Calculated properties

DFT-PBEsol gives BaLiSi (space group P63/mmc) a lowest optical phonon at the zone centre (negative if imaginary) of 65.55 cm⁻¹. DFT-PBEsol gives Pt5SiZn (space group P4/mmm) a lowest optical phonon at the zone centre (negative if imaginary) of 60.95 cm⁻¹. DFT-PBEsol predicts that Co2PdPtSi2 (space group P-4m2) has a lowest optical phonon at the zone centre (negative if imaginary) of 111.4 cm⁻¹. PET-MAD-S 1.6 (machine-learned potential) predicts that CuRhTi4 (space group Cmmm) has a lowest optical phonon at the zone centre (negative if imaginary) of 85.11 cm⁻¹. HSE06+D3(BJ) gives C3H5NSe2 (space group P-1) a lowest optical phonon at the zone centre (negative if imaginary) of 34.97 cm⁻¹. DFT-PBEsol gives LiMn2P2Yb (space group P-3m1) (remark: not the ground state; doubtful) a lowest optical phonon at the zone centre (negative if imaginary) of 126.8 cm⁻¹. DFT-PBEsol gives ordered Si0.5Ge0.5 (space group P-6m2) (+1.5% biaxial strain parallel to (10-10)) a lowest optical phonon at the zone centre (negative if imaginary) of 61.25 cm⁻¹. Stillinger-Weber (force field) gives Cd2Hg4S3Se3 (space group Cm) a lowest optical phonon at the zone centre (negative if imaginary) of 49.85 cm⁻¹. MACE-MPA-0 (machine-learned potential) gives Co2Pt2Rh (space group C2/m) a lowest optical phonon at the zone centre (negative if imaginary) of 118.9 cm⁻¹. SevenNet-0 (machine-learned potential) predicts that Au2NiSn (space group R3m) has a lowest optical phonon at the zone centre (negative if imaginary) of 65.24 cm⁻¹. PET-OMat-S (machine-learned potential) gives Pt2Si (space group Fm-3m) a lowest optical phonon at the zone centre (negative if imaginary) of 155.7 cm⁻¹. DFT-HSE06 predicts that CoIn6La (space group P4/mmm) has a lowest optical phonon at the zone centre (negative if imaginary) of 19.72 cm⁻¹. DFT-PBEsol predicts that SnZn3 (space group Pm-3m) has a lowest optical phonon at the zone centre (negative if imaginary) of 25.06 cm⁻¹. PET-OMat-S+D3(BJ) (machine-learned potential) gives C10H10Cl2CdN6O2 (space group P-1) (at 3 GPa) a lowest optical phonon at the zone centre (negative if imaginary) of 34.16 cm⁻¹. PET-MAD-S 1.6 (machine-learned potential) gives BaTeCl6 (space group C2) a lowest optical phonon at the zone centre (negative if imaginary) of 18.23 cm⁻¹. DFT-HSE06 gives F6RbU (space group R-3) (remark: doubtful) a lowest optical phonon at the zone centre (negative if imaginary) of 43.09 cm⁻¹. MACE-MPA-0 (machine-learned potential) predicts that BiNa2Te4Y (space group P2/m) has a lowest optical phonon at the zone centre (negative if imaginary) of 37.12 cm⁻¹. DFT-PBEsol predicts that Hf4Mo3 (space group R-3m) has a lowest optical phonon at the zone centre (negative if imaginary) of 63.43 cm⁻¹. PET-OMat-S (machine-learned potential) gives Co3CuHf2 (space group P63/mmc) a lowest optical phonon at the zone centre (negative if imaginary) of 46.39 cm⁻¹. SevenNet-0 (machine-learned potential) gives Al3B2N3P2 (space group R3m) a lowest optical phonon at the zone centre (negative if imaginary) of 80.02 cm⁻¹. DFT-PBEsol gives LaPd2Al2 (space group P4/nmm) (+0.5% biaxial strain in the (001) plane) a lowest optical phonon at the zone centre (negative if imaginary) of 53.13 cm⁻¹. rVV10 gives ClHSTi (space group R3m) a lowest optical phonon at the zone centre (negative if imaginary) of 181.3 cm⁻¹. PET-OMat-S (machine-learned potential) predicts that Fe7Ir3PdNi3 (space group P4mm) has a lowest optical phonon at the zone centre (negative if imaginary) of 38.81 cm⁻¹. PET-MAD-S 1.6 (machine-learned potential) predicts that B2InNSb2 (space group P3m1) has a lowest optical phonon at the zone centre (negative if imaginary) of 63.76 cm⁻¹. EAM (force field) predicts that Al4Co2CuPt (space group R-3m) has a lowest optical phonon at the zone centre (negative if imaginary) of 59.36 cm⁻¹. MACE-MPA-0 (machine-learned potential) predicts that Al2MgO6Si (space group R-3) has a lowest optical phonon at the zone centre (negative if imaginary) of 231.7 cm⁻¹. BEEF-vdW predicts that NNbTa (space group P4/nmm) has a lowest optical phonon at the zone centre (negative if imaginary) of 95.36 cm⁻¹. DFT-r2SCAN gives CoLaSn (space group P4/nmm) (remark: doubtful) a lowest optical phonon at the zone centre (negative if imaginary) of 80.07 cm⁻¹. DFT-PBEsol predicts that Au2CoMg3 (space group P4/mmm) has a lowest optical phonon at the zone centre (negative if imaginary) of 60.99 cm⁻¹. DFT-r2SCAN gives NaNbO3 (space group Pm-3m) a lowest optical phonon at the zone centre (negative if imaginary) of -185.5 cm⁻¹. DFT-PBEsol gives Au2Cs2HfSe4 (space group C222) a lowest optical phonon at the zone centre (negative if imaginary) of 27.42 cm⁻¹. SevenNet-l3i5 (machine-learned potential) predicts that Zr4Ti4ZnAg3 (space group I4mm) has a lowest optical phonon at the zone centre (negative if imaginary) of 34.15 cm⁻¹.